Simulation summary

When ordered W0.75Mo0.25O3 (space group I4mm) (+2.4% [100] uniaxial strain) is calculated with LAK (remark: doubtful), the optical constant k at λ = 589 nm is 0.507. When Pb3CdSe4 (space group Amm2) (at a pressure of 1 GPa) is calculated with TASK (remark: doubtful), the optical constant k at λ = 589 nm is 0.115. When ordered Nb0.8Ta0.2W (space group P4/mmm) is calculated with v2-sregTM (remark: doubtful), the optical constant k at λ = 589 nm is 3.190. We ran M11 on CuCd2GaS4 (space group Pmn2_1) (at the lattice parameters of CuCd2GaSe4) (remark: doubtful) and found that its optical constant k at λ = 589 nm is 0.000. We ran HSE06+D3(BJ) on Sb4Se2S3 (space group C2/c) (remark: doubtful) and found that its optical constant k at λ = 589 nm is 0.608. When Mn3AuN (space group P-4m2) (biaxially strained by +3% in the (110) plane) is calculated with GGA-PBEsol (remark: doubtful: two programs disagree under PBEsol), the optical constant k at λ = 589 nm is 3.068. When KBaHgSb (space group P-43m) is calculated with TASK (remark: doubtful), the optical constant k at λ = 589 nm is 1.245. We ran r²SCAN on Sc2Au (space group I4/mmm) (remark: doubtful: two programs disagree under PBEsol) and found that its optical constant k at λ = 589 nm is 2.657. When WPtCu (space group I4mm) is calculated with r²SCAN (remark: doubtful: two programs disagree under PBEsol), the optical constant k at λ = 589 nm is 2.941. We ran GGA-PBEsol on Ag2HgSnS2Se2 (space group Amm2) (remark: doubtful) and found that its optical constant k at λ = 589 nm is 0.971.